Q: What does DFT-r2SCAN give for trigonal Ca₂BaAs₂ [#164]?
A: The electronic permittivity by r2SCAN is 6.46.

Task: estimate the DFT-r2SCAN result for defect chalcopyrite cadmium aluminum selenide [#82].
Answer: electronic permittivity by r2SCAN 5.53

Task: estimate the DFT-r2SCAN result for tetragonal Ca₂K₃H₇ [#139].
Answer: electronic permittivity by r2SCAN 2.78

Task: estimate the DFT-r2SCAN result for tetragonal In₂TlRb₂ [#139].
Answer: electronic permittivity by r2SCAN 19.67

Task: estimate the DFT-r2SCAN result for trigonal HfZnTeO₆ [#149].
Answer: electronic permittivity by r2SCAN 4.20

Q: What does DFT-r2SCAN give for tetragonal thallium pertechnetate?
A: The electronic permittivity by r2SCAN is 3.91.

Q: What does DFT-r2SCAN give for tetragonal Hg₆Cs₂S₇ [#102]?
A: The electronic permittivity by r2SCAN is 6.61.

Task: estimate the DFT-r2SCAN result for thenardite (anhydrous sodium sulfate).
Answer: electronic permittivity by r2SCAN 2.19

Q: What does DFT-r2SCAN give for monoclinic CaGeP₂O₈ [#15]?
A: The electronic permittivity by r2SCAN is 2.86.

Q: What does DFT-r2SCAN give for orthorhombic Ca₂Al₂O₅ (dicalcium aluminate) [#26]?
A: The electronic permittivity by r2SCAN is 3.22.

Task: estimate the DFT-r2SCAN result for Li4HgAs2Se8 [P-4].
Answer: electronic permittivity by r2SCAN 6.30

Q: What does DFT-r2SCAN give for orthorhombic LiSiBO₄ [#20]?
A: The electronic permittivity by r2SCAN is 2.63.

Q: What does DFT-r2SCAN give for hexagonal CdRbP [#187]?
A: The electronic permittivity by r2SCAN is 8.03.

Task: estimate the DFT-r2SCAN result for cubic Li₃PS₄ (lithium orthothiophosphate) [#215].
Answer: electronic permittivity by r2SCAN 3.85

Q: What does DFT-r2SCAN give for YAsOSe2 [P2/c]?
A: The electronic permittivity by r2SCAN is 8.05.

Task: estimate the DFT-r2SCAN result for rhombohedral ScRbSiO₄ [#148].
Answer: electronic permittivity by r2SCAN 2.82

Task: estimate the DFT-r2SCAN result for trigonal ScCsP₂O₇ [#149].
Answer: electronic permittivity by r2SCAN 2.82

Task: estimate the DFT-r2SCAN result for tetragonal MgK₂F₄ [#139].
Answer: electronic permittivity by r2SCAN 1.97

Task: estimate the DFT-r2SCAN result for cubic AgLiNaSb [#216].
Answer: electronic permittivity by r2SCAN 14.50

Task: estimate the DFT-r2SCAN result for trigonal AuLu₂KO₄ [#164].
Answer: electronic permittivity by r2SCAN 4.44

Q: What does DFT-r2SCAN give for orthorhombic MgSrSi [#62]?
A: The electronic permittivity by r2SCAN is 15.90.

Task: estimate the DFT-r2SCAN result for orthorhombic Li₂SiTeO₆ [#34].
Answer: electronic permittivity by r2SCAN 3.43

Task: estimate the DFT-r2SCAN result for Sr3P4 [Fdd2].
Answer: electronic permittivity by r2SCAN 8.25

Q: What does DFT-r2SCAN give for orthorhombic ZnTlCl₃ [#63]?
A: The electronic permittivity by r2SCAN is 4.22.